According to optB88-vdW on rev-vdW-DF2 geometries, an ordered monolayer of the phosphonic acid C6H2F5O3P (R-PO(OH)2 → RPO3H* + ½ H2, R = pentafluorophenyl) on bare Cu(111) surface (2.6 × 10¹⁴ molecules/cm², 1 per cell) (remark: this kind of calculation missed its lab check; such changes were mostly too negative; noisy by about 0.05 eV) has a ΔΦ of -0.08 eV. According to optB88-vdW on rev-vdW-DF2 geometries, an ordered monolayer of the thiol C4H10S (R-SH → RS* + H*, R = butyl, H* on a surface anion) on bare monoclinic ZrO2(-111) substrate (2.25 × 10¹⁴ molecules/cm², 1 per cell) (remark: this kind of calculation missed its lab check; such changes were mostly too negative) has a work function change upon coating (vacuum level shift, no band bending) of -0.62 eV. At the rev-vdW-DF2 level, an ordered monolayer of the phosphonic acid C8H19O3P (R-PO(OH)2 → RPO3H* + H*, R = octyl, H* on a surface anion) on bare monoclinic HfO2(-111) (4.58 molecules per nm², 2 per cell) (remark: this kind of calculation missed its lab check; such changes were mostly too negative; a proton has passed between the heads, so the equation gives their average form) shows a work function change upon coating (vacuum level shift, no band bending) of -1.41 eV. According to r2SCAN+rVV10 on rev-vdW-DF2 geometries, an ordered monolayer of the amine C8H19N (R-NH2 → RNH2*, R = octyl) on bare Mo(110) (4.77 molecules per nm², 1 per cell) (remark: this kind of calculation missed its lab check; such changes were mostly too negative) has a ΔΦ of -2.86 eV. At the optB88-vdW on rev-vdW-DF2 geometries level, an ordered monolayer of the sulfonic acid C6H6O3S (R-SO3H → RSO3* + H*, R = phenyl, H* on a surface anion) on pristine Cu2O(111) (3.23 × 10¹⁴ molecules/cm², 1 per cell) (remark: this kind of calculation missed its lab check; such changes were mostly too negative; a non-stoichiometric surface may be more stable; includes a rearrangement of the surface) shows a work function change upon coating (vacuum level shift, no band bending) of -1.01 eV. At the BEEF-vdW on rev-vdW-DF2 geometries level, an ordered monolayer of the carboxylic acid C3H6O2 (R-COOH → RCOO* + H*, R = ethyl, H* on a surface anion) on bare anatase TiO2(101) (2.58 molecules per nm², 1 per cell) (remark: this kind of calculation missed its lab check; such changes were mostly too negative) shows a work function change upon coating (vacuum level shift, no band bending) of -1.48 eV. At the optB88-vdW on rev-vdW-DF2 geometries level, an ordered monolayer of the amine C10H6F17N (R-NH2 → RNH2*, R = 1H,1H,2H,2H-perfluorodecyl) on bare monoclinic WO3(001) substrate (1.84 × 10¹⁴ molecules/cm², 1 per cell) (remark: this kind of calculation missed its lab check; such changes were mostly too negative) shows a work function change upon coating (vacuum level shift, no band bending) of -0.51 eV. According to BEEF-vdW on rev-vdW-DF2 geometries, an ordered monolayer of the silanetriol C2H8O3Si (O-H* + R-Si(OH)3 → O-Si(OH)2R* + H2O, R = ethyl) on β-phase Si3N4(0001) (areal densities: OH 6.0 nm⁻², NH 6.0 nm⁻²) (4 × 10¹⁴ molecules/cm², 2 per cell) (remark: this kind of calculation missed its lab check; such changes were mostly too negative; the silanes aren't cross-linked) has a work function change upon coating (vacuum level shift, no band bending) of -1.64 eV. According to r2SCAN+rVV10 on rev-vdW-DF2 geometries, an ordered monolayer of the amine C8H19N (R-NH2 → RNH2*, R = octyl) on pristine TiN(100) (4.48 × 10¹⁴ molecules/cm², 2 per cell) (remark: this kind of calculation missed its lab check; such changes were mostly too negative) has a ΔΦ of -1.63 eV. At the rev-vdW-DF2 level, an ordered monolayer of the thiol C4H10S (R-SH → RS* + ½ H2, R = butyl) on bare Ru(0001) surface (4.54 × 10¹⁴ molecules/cm², 2 per cell) (remark: this kind of calculation missed its lab check; such changes were mostly too negative) shows a ΔΦ of -2.34 eV. At the rev-vdW-DF2 level, an ordered monolayer of the phosphonic acid C11H25O4P (R-PO(OH)2 → RPO3H* + ½ H2, R = 11-hydroxyundecyl) on bare Co(0001) surface (3.81 × 10¹⁴ molecules/cm², 1 per cell) (remark: this kind of calculation missed its lab check; such changes were mostly too negative) shows a ΔΦ of -1.71 eV. According to rev-vdW-DF2, an ordered monolayer of the phosphonic acid C10H6F17O3P (R-PO(OH)2 → RPO3H* + ½ H2, R = 1H,1H,2H,2H-perfluorodecyl) on bare Ta(110) (3.26 molecules per nm², 1 per cell) (remark: this kind of calculation missed its lab check; such changes were mostly too negative) has a ΔΦ of -1.80 eV.